Compound & Space group & Case & measured & Theory & Remark & Result \\
\hline
Ta5MoN6 & P-6 & - & - & DFT-r2SCAN & - & DOS near E_F (about ±0.4 eV) 0.283 states/eV per atom \\
Mn2FeSi & I4/mmm & - & - & PBEsol+DMFT & - & largest screened d-shell local moment in the paramagnetic phase 2.952 μB; largest instantaneous d-electron local moment 3.247 μB \\
KTaO3 & Pm-3m & P substituting for O, 1 in 24 & - & DFT-PBEsol & - & M_tot per cell 1 μB; maximum local spin moment 0.442 μB \\
indium antimonide-IV & Cmcm & Te_{In} (site 2 of 2), site fraction 1/12 & - & GAM & doubtful: it includes the strain energy of another functional's geometry & energy of substitution 0.2 eV \\
Al2S2Se & C2/m & free-standing 2D crystal, layer number N = 1 & - & DFT (LDA) & doubtful & CBM depth below vacuum 3.6 eV \\
yttrium tetraboride (YB4) & P4/mbm & - & - & TPSS & - & DOS near E_F (about ±0.4 eV) 0.112 states/eV per atom \\
CsH2I & Pmmn & Te_{I}, site fraction 1/8 & - & rSCAN & - & calculated max. energy gap near E_F 3.171 eV; calculated occupied-unoccupied gap 0.546 eV \\
beta-yttrium disilicate & C2/m & - & - & r2SCAN+D3(BJ)-ATM & - & calculated max. energy gap near E_F 5.455 eV; calculated occupied-unoccupied gap 5.455 eV \\
2H-YCuO2 & P63/mmc & - & YCuO2 (phase not stated): optical gap 3.5 eV & DFT (LDA) & - & calculated max. energy gap near E_F 2.731 eV; calculated occupied-unoccupied gap 2.731 eV \\
HfCuGeSi & P4/nmm & - & - & DFT-HSE06 & - & DOS near E_F (about ±0.4 eV) 0.255 states/eV per atom \\
N5S5Cl & C2/c & C_{N} (site 1 of 3), site fraction 1/20 & - & rVV10 & - & energy of substitution 1.9 eV \\
Ba2V3O9 & P21 & K_{Ba} (10-fold site), site fraction 1/4 & - & r2SCAN+rVV10 & doubtful: it includes the strain energy of another functional's geometry & energy of substitution 3.8 eV \\
CaCuSn & P31m & - & - & DFT-PBEsol & - & DOS near E_F (about ±0.4 eV) 0.458 states/eV per atom \\
Hf2CN4(10-11) & P-3m1 & 5.7 Å thick film & - & DFT-HSE06 & - & calculated smallest direct gap 4.018 eV \\
Mo2SSe3 & - & free-standing 2D crystal & - & OFR2 & doubtful & ionization potential 5.6 eV \\
Nb3ON2 & P4/mmm & - & - & TPSS & doubtful: it includes the strain energy of another functional's geometry & mixing energy relative to NbO and NbN in the Pm-3m structure -81.59 meV/atom \\
Zr3InN2 & P63/mmc & Zr_{In}⁰, 36 atoms/cell & - & DFT-PBEsol & - & DOS near E_F (about ±0.4 eV) 0.489 states/eV per atom \\
MoRu2 & - & (0001)-oriented film, around 13 angstroms thick, outermost ruthenium swapped out for cobalt & - & DFT-r2SCAN & - & magnetic moment per atom 0.6 μB per atom \\
chalcopyrite zinc tin phosphide & - & Ta_{Zn}, site fraction 1/8 & - & HISS & doubtful & M_tot per cell 1 μB; maximum local spin moment 0.512 μB \\
FeRh2Al8 & Immm & - & - & DFT-PBEsol & not the ground state & lowest optical phonon frequency at Γ (imaginary shown as negative) 58.52 cm-1 \\
GaBAs2 & P3m1 & neutral B-on-Ga antisite (site 1 of 3), 48-atom cell, from the pure elements & - & DFT-HSE06 & doubtful: it includes the strain energy of another functional's geometry & E_f 0.6 eV \\
Ta2Nb2Ru(001) & I4/mmm & 16.3 Å thick film & - & AM05 & - & work function Φ 3.2 eV \\
KIrSe2 & R-3m & (11-20) surface, 9.7 Å film & - & r2SCAN+SOC & - & CBM depth below vacuum 3.2 eV \\
RbCl2F & P4/mmm & - & - & DFT-PBEsol & - & E_f -1.4 eV per atom \\